{"compound": "In2GaTe3", "space_group": "P-3m1", "system": "neutral Te-on-In antisite (TeIn), 24-atom cell, from the pure elements", "method": "DFT (PBE)", "remark": "doubtful: it includes the strain energy of another functional's geometry", "E_f [eV]": 0.98}
{"compound": "Mg2AsI", "space_group": "P3m1", "system": "neutral I vacancy (VI), 36-atom cell, from the pure elements", "method": "DFT (PBEsol)", "E_f [eV]": 3.35}
{"compound": "LaBi2FeO6", "space_group": "R3", "system": "neutral O vacancy (VO) (4-fold site), 30-atom cell, from the pure elements", "method": "DFT (PBEsol)", "E_f [eV]": 3.46}
{"compound": "ordered Ga0.5Al0.5P", "space_group": "P3m1", "system": "neutral Ga vacancy (VGa) (site 2 of 3), 36-atom cell, from the pure elements", "method": "PET-OMAD-S (machine-learned potential)", "E_f [eV]": 4.48}
{"compound": "Ge5Si7", "space_group": "P3m1", "system": "neutral Ge vacancy (VGe) (site 4 of 5), 36-atom cell, Si-rich", "method": "DFT (PBE)", "remark": "doubtful: it includes the strain energy of another functional's geometry", "E_f [eV]": 3.14}
{"compound": "ScGe2SbTe5", "space_group": "P3m1", "system": "neutral Te vacancy (next to 3 Sc), 36-atom cell, from the pure elements", "method": "DFT (LDA)", "remark": "doubtful: it includes the strain energy of another functional's geometry", "E_f [eV]": 3.40}
{"compound": "InGa3Se2S2", "space_group": "P3m1", "system": "neutral In-on-Ga antisite (next to 1 In and 3 S), 32-atom cell, from the pure elements", "method": "MACE-MPA-0+D3(BJ) (machine-learned potential)", "E_f [eV]": 0.21}
{"compound": "MoSi4C5", "space_group": "P3m1", "system": "neutral Mo-on-Si antisite (MoSi) (site 2 of 4), 40-atom cell, from the pure elements", "method": "DFT (PBEsol)", "E_f [eV]": 3.78}
{"compound": "In3P2Sb", "space_group": "I-4m2", "system": "neutral In vacancy (VIn) (next to 2 P and 2 Sb), 30-atom cell, from the pure elements", "method": "MACE-MPA-0 (machine-learned potential)", "E_f [eV]": 1.39}
{"compound": "δ3-MoN", "system": "neutral Mo vacancy (VMo) (site 1 of 2), 32-atom cell, Mo-rich", "method": "MACE-MPA-0 (machine-learned potential)", "E_f [eV]": 0.97}
{"compound": "ordered Ga0.625Al0.375As", "space_group": "P3m1", "system": "neutral Ga vacancy (VGa) (site 3 of 5), 48-atom cell, from the pure elements", "method": "SevenNet-l3i5 (machine-learned potential)", "E_f [eV]": 2.29}
{"compound": "diamond-cubic Ge", "space_group": "Fd-3m", "system": "neutral H interstitial, 54-atom cell, from the pure elements", "method": "PW91", "remark": "doubtful: it includes the strain energy of another functional's geometry", "E_f [eV]": 1.53}
{"compound": "WRuO4", "space_group": "P-42_1m", "system": "neutral W vacancy (VW), 24-atom cell, from the pure elements", "method": "AM05", "remark": "doubtful: it includes the strain energy of another functional's geometry", "E_f [eV]": 4.25}
{"compound": "delta-WN", "space_group": "P-6m2", "system": "neutral W vacancy, 36-atom cell, W-rich", "method": "RPBE", "remark": "doubtful: it includes the strain energy of another functional's geometry", "E_f [eV]": -3.72}
{"compound": "GeSi2O6", "space_group": "C2", "system": "neutral Ge vacancy, 36-atom cell, from the pure elements", "method": "SevenNet-0 (machine-learned potential)", "E_f [eV]": 12.51}
{"compound": "Zn3GeO4", "space_group": "R3m", "system": "neutral Ge vacancy (VGe), 32-atom cell, from the pure elements", "method": "PET-MAD-S 1.6 (machine-learned potential)", "remark": "doubtful: it includes the strain energy of another functional's geometry", "E_f [eV]": -0.41}
{"compound": "B2NP", "space_group": "R3m", "system": "neutral B-on-P antisite (BP), 52-atom cell, from the pure elements", "method": "SevenNet-l3i5 (machine-learned potential)", "remark": "doubtful: it relaxed to a cell whose proportions differ from the given one's by over 8%", "E_f [eV]": 0.09}
{"compound": "Zr3Ge3N8", "space_group": "R3", "system": "neutral N vacancy (VN) (next to 1 Ge and 2 Zr), 28-atom cell, from the pure elements", "method": "DFT (PBE)", "E_f [eV]": 2.17}
{"compound": "ordered W0.75Mo0.25S2", "space_group": "Imm2", "system": "neutral W vacancy (VW) (site 1 of 2), 24-atom cell, from the pure elements", "method": "LAK", "remark": "doubtful: it includes the strain energy of another functional's geometry", "E_f [eV]": 6.57}
{"compound": "CoCu2Al3", "space_group": "P4/mmm", "system": "neutral Al vacancy (VAl) (next to 6 Al and 8 Cu), 24-atom cell, from the pure elements", "method": "DFT (LDA)", "remark": "doubtful: it includes the strain energy of another functional's geometry", "E_f [eV]": 1.23}
{"compound": "GeIn2Te4", "system": "neutral Ge vacancy (VGe) in a sheet, 28-atom cell, from the pure elements", "method": "PET-OMAD-S (machine-learned potential)", "E_f [eV]": 0.99}
{"compound": "Zr6CN5", "space_group": "P2/m", "system": "neutral Zr vacancy (VZr) (site 1 of 4), 24-atom cell, from the pure elements", "method": "SevenNet-l3i5 (machine-learned potential)", "E_f [eV]": 3.34}
{"compound": "ordered Hf0.6Zr0.4Se2", "space_group": "P-3m1", "system": "neutral Zr vacancy (VZr), 45-atom cell, from the pure elements", "method": "MACE-MPA-0+D3(BJ) (machine-learned potential)", "E_f [eV]": 7.39}
{"compound": "ordered Hf0.75Ti0.25Se2", "space_group": "P2/m", "system": "neutral Hf interstitial (Hf_{i}), 24-atom cell, from the pure elements", "method": "PBE+D3(BJ)", "remark": "doubtful", "E_f [eV]": -1.81}